Calculations on K replacing Sr (KSr) in tetragonal SrMg6Al2 (space group P4/mmm, No. 123) (substitution level 1/4) with rev-vdW-DF2 (remark: doubtful: it includes the strain energy of another functional's geometry) yield a substitutional energy of 1.39 eV.
Calculations on In replacing Al (InAl) (next to 8 Al and 4 Cu) in monoclinic CuAl7 (space group Cm, No. 8) (substitution level 1/42) with DFT (PBEsol) yield a substitutional energy of 0.60 eV.
Calculations on In substituting for Ga (site 2 of 6) in Ga6As5Sb (space group Pm) (1 in 24) with PBEsol+D3(BJ) (remark: doubtful: it includes the strain energy of another functional's geometry) yield a substitutional energy of 0.31 eV.
Calculations on Re replacing Mo (ReMo) (site 2 of 2) in β′-molybdic oxide (substitution level 1/8) with r2SCAN meta-GGA (remark: doubtful) yield a substitutional energy of 1.47 eV.
Calculations on Zn replacing Pt (ZnPt) in tetragonal Ru2PtCuAl2 (space group P4/mmm, No. 123) (substitution level 1/4) with r2SCAN meta-GGA yield a substitutional energy of 1.57 eV.
With DFT (PBEsol), we obtain for S substituting for Te in Zr3Te (space group P4/mmm) (1 in 8) a substitutional energy of -0.18 eV.
Calculations on W substituting for Ni in V3Ni (space group Pm-3n) (1 in 8) with MACE-MPA-0 (machine-learned potential) yield a substitutional energy of 0.66 eV.
Calculations on vanadium replacing Al in cubic AlSb (aluminium antimonide) (space group F-43m, No. 216) (substitution level 1/16) with r2SCAN+rVV10 yield a substitutional energy of 1.30 eV.